Computed values

1. Y3IrPtAgIn3 [P3], Fe substituting for Pt, 1 in 6: DFT (r2SCAN) average DOS within approximately ±0.4 eV of the Fermi level 0.542 states/eV per atom, spin polarization around the Fermi energy -4.13 %, net spin magnetization integrated over the cell 2.632 Bohr magnetons, highest spin moment of any atom 2.911 Bohr magnetons
2. AlAsGaSb(010) surface [Pmm2, orthorhombic], 18.8 Å film: HISS calculated minimum direct band gap 1.746 eV
3. Sc2ZrNiCu2Al2Ga [Amm2]: DFT (r2SCAN) atomic volume 16 A^3/atom
4. Ca5S6Sr(010) surface [C2/m, monoclinic], 12.1 Å film: hybrid DFT (HSE06) calculated minimum direct band gap 3.199 eV
5. AlCl4Ga(001) surface [P21/c, monoclinic], 14.1 Å film: DFT (LDA) conduction band minimum below the vacuum level 3.1 eV
6. CoGe4Ir [P4/mmm, tetragonal]: DFT-PBEsol (remark: without LO-TO splitting) highest phonon wavenumber at q = 0 (without LO–TO splitting) 233 cm-1
7. Al2AsIn2Sb3 [P3m1, trigonal]: DFT-PBEsol wavenumber of the lowest-lying optical phonon at the Brillouin zone centre (negative if imaginary) 30.00 cm-1
8. Cu2Sn4Sr3(110) surface [C2/m, monoclinic], 8.5 Å film: DFT (r2SCAN) average DOS within approximately ±0.2 eV of the Fermi level 0.616 states/eV per atom
9. SrY3Zn4 [P4/mmm], Zr substituting for Sr, 1 in 4: DFT (r2SCAN) average DOS within approximately ±0.4 eV of the Fermi level 0.718 states/eV per atom
10. ClHOTh [R-3m, rhombohedral]: DFT (r2SCAN) (remark: doubtful) conduction-band effective mass 3.87 m0
11. Ti2Te [I4/mmm], Hf substituting for Ti, 1 in 18: DFT (r2SCAN) a 3.546 angstrom, unit-cell parameter c 8.812 angstrom, average distance from the dopant site to its 10 nearest neighbors 2.940 angstrom, change in average atomic volume 1.189 %
12. AgCuGeHgTe4 [I-4, tetragonal], Ga-on-Hg substitution (GaHg), 1 in 5: PBEsol+D3(BJ) (remark: doubtful: it includes the strain energy of another functional's geometry) energy of substitution -0.1 eV
13. Al2BIr6, (111)-oriented slab, about 9 Å thick (on the ordered crystal's own axes), with Cd for the outermost Al: hybrid DFT (HSE06) work function φ 5.2 eV
14. SiTa2 [I4/mcm, tetragonal], W-on-Si substitution (WSi), 1 in 8: hybrid DFT (HSE06) average DOS within approximately ±0.4 eV of the Fermi level 0.495 states/eV per atom
15. Ag2Ga2SeTe3 [C2, monoclinic]: mBJ directionally averaged hole effective mass (harmonic mean) 0.319 m0
16. MnPd4Ti3(110) surface [P4/mmm, tetragonal], 8.7 Å film: HISS average DOS within approximately ±0.2 eV of the Fermi level 0.380 states/eV per atom
17. Cu2Ni5Ti(100) surface [I4/mmm, tetragonal], 9.0 Å film: hybrid DFT (HSE06) calculated band gap 0.0 eV
18. Ga2MgTe4 [R-3m, rhombohedral]: r2SCAN+D3(BJ) a 4.215 angstrom, unit-cell parameter c 41.85 angstrom
19. InAu2Sb [R-3m], (11-20) surface, 10.4 Å film: HISS (remark: doubtful: it includes the strain energy of another functional's geometry) surface energy σ 0.6 J/m²
20. MoNi2, (001) film, about 8 Å thick ({0001} on the underlying hexagonal axes), with Pt for the outermost Ni: DFT-PBEsol average DOS within approximately ±0.2 eV of the Fermi level 0.771 states/eV per atom
21. Cr8GaTa3 [P3m1, trigonal], neutral Ta vacancy (VTa) (next to 12 Cr, 3 Ga and 1 Ta), 36-atom cell: DFT (r2SCAN) mean outward NN displacement Δr around the defect -0.013 angstrom, maximum host-atom displacement 0.032 angstrom
22. H2PdRb2(001) surface [I4/mmm, tetragonal], 19.0 Å film: DFT (LDA) calculated minimum direct band gap 1.135 eV
23. NiAs-type AlP [P63/mmc, hexagonal], neutral Al vacancy (VAl), 72-atom cell: HSE12s average DOS within approximately ±0.4 eV of the Fermi level 0.211 states/eV per atom
24. Co2InAg3Cu4 [Amm2]: DFT (r2SCAN) heat of formation 0.1 eV atom⁻¹
25. Al2MoNbTi [P-1, triclinic]: DFT-PBEsol heat of formation -0.2 eV atom⁻¹
26. F6MgSn(11-20) surface [R-3, rhombohedral], 8.0 Å film: hybrid DFT (HSE06) surface energy σ 0.7 J/m²
27. In4GaAl3Sb8 [Cm]: DFT-PBEsol heat of formation -0.1 eV atom⁻¹
28. In5PtZr [P4/mmm, tetragonal]: DFT-PBEsol average DOS within approximately ±0.4 eV of the Fermi level 0.460 states/eV per atom
29. Rh2Pt [I4/mmm], (100) surface, 6.8 Å film: mBEEF average DOS within approximately ±0.2 eV of the Fermi level 1.675 states/eV per atom
30. N3Sc2Y(100) surface [Pmmn, orthorhombic], 4.9 Å film: hybrid DFT (HSE06) calculated minimum direct band gap 0.294 eV
31. AlAs2Ga3InP3 [Cm, monoclinic]: DFT-PBEsol directionally averaged hole effective mass (harmonic mean) 0.179 m0, mixing energy relative to InAl4P3As2 and InGa4P3As2 in the Imm2 structure 5.462 meV per atom
32. AuCuMg3Y2 [Amm2, orthorhombic]: r2SCAN+rVV10 atomic volume 23 A^3/atom